Simulation summary

Task: estimate the r2SCAN+rVV10 result for amorphous Ge43Si8Te25Se24 (remark: a learned potential made the glass).
Answer: density 4.878 g/cm³, Young's modulus 30.8 GPa, mean coordination 3.02, mean bond length 2.553 Å and formation energy -0.0360 eV/atom

Task: estimate the DFT-r2SCAN result for amorphous B38N38H24 at 3.210 g/cm³ (remark: a learned potential made the glass).
Answer: static dielectric constant 7.92

Q: What does r2SCAN with HSE06's shift give for amorphous Ge20In20Sb15Se45 (remark: a learned potential made the glass; this method failed a lab check: Tauc gap, between like materials)?
A: The calculated Tauc gap is 0.498 eV.

Task: estimate the r2SCAN+rVV10 result for amorphous Si0.71B0.13Al0.08Y0.08O1.237N0.412 (remark: a learned potential made the glass).
Answer: density 2.701 g/cm³, Young's modulus 97.2 GPa, mean coordination of the cations 4.06, mean bond length 1.734 Å and formation energy -2.45 eV/atom

Task: estimate the DFT-r2SCAN result for amorphous B51C29N15H5 (mass density 2.817 g cm⁻³) (remark: a learned potential made the glass).
Answer: static dielectric constant 11.5

Q: What does DFT-r2SCAN give for amorphous 66.7SiO2–24Y2O3–9.3Al2O3 (mol%) (remark: a learned potential made the glass)?
A: The calculated gap with tail states is 4.66 eV.

Task: estimate the DFT-r2SCAN result for amorphous 52.1Al2O3–34.7SrO–13.2K2O (mol%) (remark: a learned potential made the glass).
Answer: static dielectric constant 8.57

Q: What does DFT-r2SCAN give for amorphous Si43C32N25 (mass density 2.767 g cm⁻³) (remark: a learned potential made the glass)?
A: The static dielectric constant is 12.1.

Q: What does DFT-HSE06 give for amorphous Ge25Ga15Si10S50 (remark: a learned potential made the glass)?
A: The calculated gap without tail states is 2.35 eV.

Q: What does r2SCAN with HSE06's shift give for amorphous Sb40Ge20Si10S30 (remark: a learned potential made the glass; this method failed a lab check: Tauc gap, between like materials)?
A: The calculated Tauc gap is 0.548 eV.

Task: estimate the r2SCAN with HSE06's shift result for amorphous 51ZnO–20WO3–19SiO2–10GeO2 (mol%) (remark: a learned potential made the glass).
Answer: refractive index at 633 nm 1.855

Q: What does r2SCAN with HSE06's shift give for amorphous In20Ge15As12Te53 (remark: a learned potential made the glass)?
A: The refractive index at 1550 nm is 4.065.